When Ca3TaN3 (Cmcm) is calculated with r2SCAN meta-GGA, the incompressibility is 88 GPa. We ran r2SCAN meta-GGA on Gd(OH)3 (P63/m) and found that its incompressibility is 79 GPa. We ran r2SCAN+U on Ca4FeAl5Si6O24(OH)2 (Pm) and found that its incompressibility is 127 GPa. When Hf3NbAl2C2 (P3m1) is calculated with DFT (PBEsol), the incompressibility is 154 GPa. When Ca2Al3Ge (Cm) is calculated with r2SCAN+rVV10, the incompressibility is 57 GPa. When LiMgPtSn (F-43m) is calculated with r2SCAN+rVV10, the incompressibility is 102 GPa. We ran r2SCAN meta-GGA on Sr4OF6 (P42/nmc) and found that its incompressibility is 70 GPa. When Gd2H4S (R-3m) is calculated with r2SCAN meta-GGA, the incompressibility is 88 GPa. When magnesium manganese orthosilicate (Imma) is calculated with r2SCAN meta-GGA, the incompressibility is 169 GPa. When karrooite (MgTi2O5) (Cmcm) is calculated with r2SCAN meta-GGA, the incompressibility is 178 GPa. Experimentally, it has a bulk modulus of 165 GPa (karrooite (pseudobrookite type), ordered cations, K' fixed at 4, high-pressure X-ray diffraction). We ran r2SCAN+rVV10 on PbAu2F8 (P-1) and found that its incompressibility is 37 GPa. We ran r2SCAN meta-GGA on Hg2TeO5 (Pna21) and found that its incompressibility is 87 GPa. When Sb4Te3Se3 (R3m) is calculated with r2SCAN+D4, the incompressibility is 30 GPa. We ran r2SCAN meta-GGA on strontium chromate(VI) (I41/a) and found that its incompressibility is 77 GPa. We ran r2SCAN+rVV10 on ZnIn2TeSe3 (P2/m) and found that its incompressibility is 34 GPa. We ran r2SCAN+rVV10 on As2OS2 (P-1) and found that its incompressibility is 21 GPa. We ran r2SCAN+rVV10 on In3SnI5 (P212121) and found that its incompressibility is 18 GPa. We ran r2SCAN meta-GGA on SrTi5O11 (Pnma) and found that its incompressibility is 179 GPa. When Rb3In2Sb2 (Immm) is calculated with r2SCAN+rVV10, the incompressibility is 19 GPa. When Pt5Cu2Ge (Pbam) is calculated with r2SCAN meta-GGA, the incompressibility is 224 GPa. We ran r2SCAN+rVV10 on Bi4Ta2O11 (P-1) and found that its incompressibility is 95 GPa. When SbAs2S4 (P1) is calculated with r2SCAN+rVV10, the incompressibility is 15 GPa. We ran r2SCAN meta-GGA on HfSb (P213) and found that its incompressibility is 117 GPa. When Sc2AgSi2 (P4/mbm) is calculated with r2SCAN meta-GGA, the incompressibility is 104 GPa.